DFT results

## Pt9Cu3B5 [P-62m, #189]
r2SCAN+SOC results
mean density of states in a window of roughly ±0.4 eV centred on EF: 0.271 states/eV per atom

## A15 Nb3Ir, substitutional rhenium impurity at the niobium site, 1 in 24
r2SCAN+rVV10 results
mean density of states in a window of roughly ±0.4 eV centred on EF: 0.717 states/eV per atom

## 3R-NbSe2, substitutional tantalum impurity at the niobium site, 14.3% Ta
rVV10 results
remark: doubtful: the cells may differ in a second way, such as a distortion that only some of them made, so their differences needn't come from the stated change
mean density of states in a window of roughly ±0.4 eV centred on EF: 0.739 states/eV per atom

## Hf4C2SbTe [P-6m2], Mo substituting for Sb, 1 in 4
r²SCAN results
mean density of states in a window of roughly ±0.4 eV centred on EF: 0.326 states/eV per atom

## Ba2InReO6 [Fm-3m], Tl substituting for In, 1 in 4
vdW-DF2 results
mean density of states in a window of roughly ±0.4 eV centred on EF: 0.359 states/eV per atom
spin polarization near the Fermi level: 11.40 %
net μ_spin per cell: 2.967 μB
maximum spin magnetic moment on a single atom: 2.021 μB

## Sc2IrNi3 [R-3m], La substituting for Sc, 1 in 8
HSE06 results
mean density of states in a window of roughly ±0.4 eV centred on EF: 0.573 states/eV per atom

## Ta3W2Mo3P8 [Pm, #6]
HSEsol results
mean density of states in a window of roughly ±0.4 eV centred on EF: 0.331 states/eV per atom

## Ca2PdAu3In2 [P3m1]
HSE06 results
mean density of states in a window of roughly ±0.4 eV centred on EF: 0.377 states/eV per atom

## FeBi2O6 [P42/mnm], Ti substituting for Bi, 1 in 8
GAM results
mean density of states in a window of roughly ±0.4 eV centred on EF: 0.161 states/eV per atom
spin polarization near the Fermi level: -27.63 %
net μ_spin per cell: 17.18 μB
maximum spin magnetic moment on a single atom: 3.941 μB

## Ta7V6 [R-3m]
BEEF-vdW results
mean density of states in a window of roughly ±0.4 eV centred on EF: 1.043 states/eV per atom

## HfCo6As4 [P-6m2, #187]
AM05 results
mean density of states in a window of roughly ±0.4 eV centred on EF: 0.748 states/eV per atom

## PtAu3 [P-6m2, #187]
r²SCAN results
remark: doubtful
mean density of states in a window of roughly ±0.4 eV centred on EF: 0.395 states/eV per atom

## ZrAu [P4/nmm, #129]
HSE06 results
mean density of states in a window of roughly ±0.4 eV centred on EF: 0.424 states/eV per atom

## La2Cu2P3 [P-1], Sb substituting for P (8-fold site), 1 in 12
r2SCAN+SOC results
mean density of states in a window of roughly ±0.4 eV centred on EF: 0.118 states/eV per atom

## L12 Pt3In [Pm-3m, #221], substitutional tin impurity at the platinum site, 1 in 24
HSE06 results
mean density of states in a window of roughly ±0.4 eV centred on EF: 0.406 states/eV per atom

## CrPd5P [P4/mmm, #123], substitutional carbon impurity at the phosphorus site, 1 in 4
r²SCAN results
mean density of states in a window of roughly ±0.4 eV centred on EF: 0.644 states/eV per atom
spin polarization near the Fermi level: 63.22 %
net μ_spin per cell: 14.33 μB
maximum spin magnetic moment on a single atom: 3.573 μB

## Ti5Pt3 [P-4m2], Au substituting for Pt (12-fold site), 1 in 12
r²SCAN results
mean density of states in a window of roughly ±0.4 eV centred on EF: 0.796 states/eV per atom

## In2AlTe4 [I-42m, #121], neutral tellurium vacancy, 28-atom cell
TM results
mean density of states in a window of roughly ±0.4 eV centred on EF: 0.244 states/eV per atom

## TaNi5 [F-43m, #216], neutral nickel vacancy (16-fold site), 24-atom cell
r²SCAN results
mean density of states in a window of roughly ±0.4 eV centred on EF: 0.818 states/eV per atom

## Sc4GaTe2Se [P2/m, #10], neutral tellurium interstitial, 32-atom cell
vdW-DF-C09 results
remark: doubtful: a label or description may not fit the structure that was computed
mean density of states in a window of roughly ±0.4 eV centred on EF: 0.491 states/eV per atom

## Li2OsCl6 [R-3, #148], substitutional manganese impurity at the lithium site, 1 in 8
rVV10 results
mean density of states in a window of roughly ±0.4 eV centred on EF: 0.479 states/eV per atom
spin polarization near the Fermi level: -72.18 %
net μ_spin per cell: 12 μB
maximum spin magnetic moment on a single atom: 4.466 μB

## picotpaulite (Fe2TlS3), neutral sulfur vacancy (4-fold site), 24-atom cell
LAK results
mean density of states in a window of roughly ±0.4 eV centred on EF: 0.449 states/eV per atom
spin polarization near the Fermi level: 12.63 %
maximum spin magnetic moment on a single atom: 3.329 μB

## Rh8Pt3 [C2/m]
r²SCAN results
mean density of states in a window of roughly ±0.4 eV centred on EF: 1.466 states/eV per atom

## D019 Fe3Sn [P63/mmc], Pt substituting for Sn, 1 in 6
MN15-L results
mean density of states in a window of roughly ±0.4 eV centred on EF: 0.641 states/eV per atom
spin polarization near the Fermi level: -54.02 %
maximum spin magnetic moment on a single atom: 2.961 μB